At the r2SCAN with HSE06 band edges level, Pd on Y's site in YAl3N4 (Cm) (an ordered alloy) (remark: less sure for a partly filled d or f shell; the host's gap may be too narrow) shows a (-/2-) level relative to the valence band maximum of 2.97 eV and a (-/2-) level's depth below the conduction band minimum of 0.74 eV.
At the rev-vdW-DF2 level, C2H2 adsorbed on Ir(100) (remark: this method missed its lab check on binding energies) shows an adsorption Gibbs free energy ΔG_ads(T, p) at T = 200 °C and p = 10 Pa, harmonic approximation of -2.44 eV, an adsorption Gibbs free energy ΔG_ads(T, p) at T = 300 °C and p = 10 Pa, harmonic approximation of -2.18 eV and an adsorption Gibbs free energy ΔG_ads(T, p) at T = 400 °C and p = 10 Pa, harmonic approximation of -1.92 eV.
At the r2SCAN-D4/SMD//B3LYP-D4 level, Ge-Ge bond cleavage in Ge(GeH₃)(OH)₂-GeH₃ (a cluster model of germanium) by HF₂⁻ in aqueous solution (3 extra explicit H2O, [etchant] = 1 M, associative alternative to the lowest pathway found) (remark: this method missed its lab check; ωB97M-V's barriers for Ge and SiGe are far above those from measured etch rates) shows a Gibbs free energy of activation ΔG‡ at 25 °C for the greatest climb from the reactants or any previously reached minimum of 109.4 kJ/mol.
At the r2SCAN+rVV10 level, a single Ni adatom on monolayer WS2 under 3% of biaxial tension (remark: this method missed its lab check on metal adatoms) shows an Eb of the adatom relative to the free atom (negative = bound) of -3.098 eV.
At the HSE level, the Co(Hf) defect in HfSiO₄ (I4₁/amd) (charge 0, spin 5/2, about Cs symmetry, nucleus: Hf with 8 O at 2.08 to 2.28 Å, 3.84 Å from the atom with the most spin) (remark: hardly checked against measurements for such a metal; the isotropic part lacks core polarization) shows a ¹⁷⁷Hf A-tensor eigenvalue of smallest magnitude of -3.35 MHz, a ¹⁷⁷Hf HFC principal value Aii (second largest in magnitude) of -3.41 MHz and a largest-magnitude principal value of the ¹⁷⁷Hf hyperfine tensor of -3.63 MHz.
At the r²SCAN level, an O atom (bonded to 2 In and 2 Ga; 2.65 Å from the defect) at an O vacancy holding one H (charge -1; as H on metal; the missing O was bonded to 1 In and 2 Ga; nearest metals Ga at 2.0 Å, Ga at 2.2 Å, In at 2.3 Å, In at 2.8 Å and In at 3.5 Å) in amorphous In-Ga oxide (In:Ga = 1:1) (remark: not checked against measurements; a learned potential made the glass; metals trap two of the electrons, and in HSE06 such forms are almost never as stable as charge +1; includes a lasting rearrangement of the glass; without the cell's charged background, about 0.2 eV higher per unit of positive charge; with the core hole its sign may differ) shows an initial-state O 1s core-level binding energy shift relative to the O average in the defect-free film of -0.01 eV and an O 1s binding energy shift in the initial-state approximation, relative to the same atom without the defect of 0.09 eV.
According to r²SCAN, an H atom (of a hydroxyl; nearest O at 0.995 and 1.75 Å; its O has In at 2.17 Å (which has 5 O), In at 2.25 Å (6 O), In at 2.28 Å (6 O)) at interstitial H (charge -1; as a hydroxyl; nearest metals In at 2.6 Å, In at 2.6 Å, In at 2.7 Å, Zn at 2.9 Å and In at 2.9 Å) in amorphous In-Zn oxide (In:Zn = 5:1) (remark: such values missed their lab check, which had only other elements; a learned potential made the glass; it may ionize in a larger cell; metals trap two of the electrons, and in HSE06 such forms are almost never as stable as charge +1; includes a lasting rearrangement of the glass) has a C_Q (e²qQ/h) of ²H of 0.207 MHz and an EFG asymmetry parameter η of 0.04.
According to HSE, the (N(O)–N(O)) defect complex in baddeleyite-type HfO₂ (minimum-energy configuration at every charge state) (remark: the spin is unsure; the supercell may bias an open shell's anisotropy; not checked against measurements) has a strain derivative of the defect formation energy, dE_f/dε, for biaxial tension in the (001) plane, q = +2, EF at the VBM of -43 meV/% and a strain sensitivity of the charged-state formation energy at the VBM, q = +2, uniaxial tensile stress along [100], signed per unit tensile strain of 13 meV/%.
According to r²SCAN, Cu6Sn5 (C2/c) (η′-phase structure, axes b < c < a, β = 98°, in shear on (110) along [1-10], other stresses relaxed) has a relative volume change at 19.2% shear strain of 2.5 % and a relative volume change at 21% shear strain of 2.9 %.
At the LDA on PBEsol geometries level, the amorphous phase of Ru₃₆Al₅₄N₁₀ (from a melt-quench simulation) (remark: a learned potential made the glass) shows a density of states at the Fermi energy N(EF) of 0.45 states/(eV atom).
At the PBEsol (partly with r2SCAN force constants) + T-matrix and Boltzmann transport level, Ge on Zn's site in zinc-blende ZnSe (F-43m) (charge +2, no free-carrier scattering) (remark: the same calculation in r2SCAN missed its lab check on dopants that give free carriers; the defect's scattering is probably a little low; the change in the bonds probably reaches beyond the atoms calculated) shows a critical defect concentration for a 10% drop in κL at 300 K of 5.5e+19 cm^-3 and a critical defect concentration for a 50% drop in κL at 300 K of 9.6e+20 cm^-3.
According to DD-PBE0 on HSE06 geometries, the (Al(La)–V(O)) defect complex in hexagonal La₂O₃ (P3̄m1) (charge -2, spin 1, on the O site with 4 La at a mean 2.39 Å, about C1 symmetry, nucleus: La with 7 O at 2.31 to 2.75 Å, 8.73 Å from the atom with the most spin) (remark: hardly checked against measurements for such a metal; the ground state is unsure; probably depends on the cell's size; the orbital term is left out, and may be large; the isotropic part lacks core polarization) has an A_iso(¹³⁹La) of 13.3 MHz and a ¹³⁹La dipolar hyperfine term A_dip (A∥ = A_iso + 2A_dip) of -0.25 MHz.